Calculations on a random alloy of Cu2Hg0.25Mn0.75GeS4 (space group Pmn21) with DFT (r2SCAN) yield an average mercury–sulfur nearest-neighbour (NN) separation of 2.55 angstrom and an average manganese–sulfur nearest-neighbour (NN) separation of 2.42 angstrom. With hybrid DFT (HSE06), we obtain for the (001) surface of SnV4O12 (space group C2) (ending in O over half a plane of V and O, from the bulk band edges) a VBM depth below vacuum of 9.8 eV. Calculations on La2Zn6Ge3(10-10) surface (space group P-62m) (Ge-terminated, with La beneath) with DFT (r2SCAN) yield a γ_surf of 1.1 J/m². Calculations on the Fe_Ga defect in Ag2Ga2TeSe3 (space group C2) with r2SCAN+rVV10 with HSE06 band edges yield an acceptor ionization energy (−/0) of 0.95 eV and a (−/0) charge transition level below the CBM of 0.42 eV. With DFT (r2SCAN), we obtain for the V_Cr^0 defect in Cr2N (space group P-31m) (Cr-rich) a formation enthalpy of 1.1 eV. Calculations on Ca4YS5(101) surface (space group I4/mmm) (terminated by a half layer of S, with Ca, S, Ca, S and Y beneath) with DFT (r2SCAN) yield a workfunction of 2.8 eV. Calculations on Cu2Al3(10-10) surface (space group P-3m1) (terminated by a half layer of Al, with CuAl beneath) with DFT (r2SCAN) yield a workfunction of 4.5 eV. With DFT (r2SCAN), we obtain for LaMoO4F(110) surface (space group C2/m) (terminated by a half layer of O, with a half layer of O and Mo beneath, from the bulk band edges) a VBM depth below vacuum of 8.7 eV. Calculations on a (100)-oriented surface of orthorhombic VO(SO4) (terminated by O (out of O3S), with O, V, O2S (out of O3S), O, O and O3S beneath, from the bulk band edges) with r2SCAN+U yield a VBM depth below vacuum of 9.0 eV. With r2SCAN+U, we obtain for CsTiF4(100) surface (space group P4/nmm) (CsF-terminated, with F beneath, from the bulk band edges) a VBM depth below vacuum of 2.9 eV. With DFT (r2SCAN), we obtain for Ca6FeN5(10-12) surface (space group P6_3/mcm) (Ca-terminated, with N, Ca, N, Ca and Fe beneath, from the bulk band edges) an electron affinity (EA) of 1.5 eV. With r2SCAN+U, we obtain for Mg3MnO2(BO3)2(11-1) surface (space group C2/m) (O-terminated, with O and O beneath, from the bulk band edges) an electron affinity (EA) of 4.9 eV. Calculations on a statistically disordered mixed crystal of Co0.25Al3.75C3 (space group R-3m) with hybrid DFT (HSE06) yield a theoretical bandgap of 0.9 eV. Calculations on the (010) surface of MgP2O6 (space group C2/c) (ending in 2 O over Mg, from the bulk band edges) with hybrid DFT (HSE06) yield an electron affinity (EA) of 3.0 eV. Calculations on the Mg_Si–C_Si complex in 4H-SiC with hybrid DFT (HSE06) (remark: another spin is within 0.1 eV) yield a spin magnetic moment in the +1 charge state of 3 μB and a spin magnetic moment in the 0 charge state of 2 μB. Calculations on a random alloy of Ni0.375Mg0.625O (space group Fm-3m) with hybrid DFT (HSE06) yield a theoretical bandgap of 5.0 eV. With hybrid DFT (HSE06), we obtain for the Zn_Ga–Ca_Ga complex in β-Ga2O3 (space group C2/m) an E_b (positive = bound) for E_F = E_v + E_g/2 of -0.40 eV, an E_b (positive = bound) for n-type limit, E_F = E_c of -0.40 eV and an E_b (positive = bound) for neutral pair from neutral constituents of 0.39 eV. With r2SCAN+U, we obtain for a statistically disordered mixed crystal of Mn0.25Zn0.75V2O4 (space group I4_1/a) a mean magnitude of m_s(Mn) inside atomic spheres of 4.01 μB and a mean magnitude of m_s(V) inside atomic spheres of 1.50 μB. Calculations on the (11-20) surface of YMgPd (space group P-62m) (ending in 2 Mg over 3 Pd) with DFT (r2SCAN) yield a workfunction of 3.4 eV. Calculations on the V_Pt defect in BaPt2S3 (space group P4_12_12) (in the growth that favours it most) with r2SCAN with HSE06 band edges yield a formation energy in the -2 charge state with the Fermi level at the valence band maximum of 3.03 eV. Calculations on NiGeO3(001) surface (space group Pmma) (O-terminated, with Ge and 2 O beneath, from the bulk band edges) with hybrid DFT (HSE06) yield a VBM depth below vacuum of 8.3 eV. With r2SCAN with HSE06 band edges, we obtain for Ba2NdSbO6 (space group R-3) a Fermi-level limit for hole doping measured upward from the top of the valence band of 1.01 eV and an E_C − E_F at the n-type dopability limit of 1.60 eV. With DFT (r2SCAN), we obtain for epsilon-AuSn2(100) surface (Au-terminated, with Sn beneath) a shift of the outer Au atoms toward the vacuum, relative to the slab midplane of -1.46 angstrom. With r2SCAN with HSE06 band edges, we obtain for the H_i defect in GeS2 (space group I-42d) an emission linewidth at room temperature for hole capture by the -1 charge state of 0.46 eV. Calculations on Ba2SrTi3O9(110) surface (space group Cmm2) (terminated by a half layer of SrO, with TiO2 beneath) with DFT (r2SCAN) yield an isotropic surface stress f (tensile positive) of -0.5 N/m. With DFT (r2SCAN), we obtain for a dilute Co solute in alpha-MoSi2 (space group I4/mmm) (remark: it replaces Mo) a ΔH_sol at saturation of 1.89 eV, a misfit volume ΔV of -3.1 Å³ per solute atom and a magnetic moment of the solute atom of 1.4 μB. Calculations on AgBS2(102) surface (space group I-42d) (S-terminated, with Ag2B2S2 beneath, from the bulk band edges) with DFT (r2SCAN) yield a VBM depth below vacuum of 5.8 eV. With r2SCAN+rVV10 with HSE06 band edges, we obtain for the V_Ga defect in Ag2Ga2Te3Se (space group C2) (in the growth that favours it most) (remark: further charges may be stable) a defect formation energy at mid-gap of 1.53 eV. With r2SCAN with HSE06 band edges, we obtain for the O_F defect in cubic KY3F10 (site 32f at 0.39 0.39 0.39) an acceptor ionization energy (−/0) of 3.51 eV and a (−/0) charge transition level below the CBM of 5.65 eV. With r2SCAN with HSE06 band edges, we obtain for the O_i defect in triclinic CaGe2O5 (remark: further charges may be stable) an acceptor ionization energy (−/0) of 2.77 eV, a (−/0) charge transition level below the CBM of 1.85 eV, a (2−/−) charge transition level above the VBM of 2.99 eV and a (2−/−) charge transition level below the CBM of 1.63 eV. Calculations on the Re_Mo defect in ordered W0.875Mo0.125Se2 (space group P-6m2) (in the growth that favours it most) with r2SCAN+rVV10 with HSE06 band edges yield a formation energy in the +1 charge state with the Fermi level at the valence band maximum of 0.03 eV, a formation energy in the 0 charge state with the Fermi level at the valence band maximum of 1.04 eV and a formation energy in the -1 charge state with the Fermi level at the valence band maximum of 2.41 eV. Calculations on the V_Ga defect in BiGaTeO6 (space group P312) (in the growth that favours it most) with r2SCAN with HSE06 band edges (remark: further charges may be stable) yield a defect formation energy at mid-gap of 1.68 eV.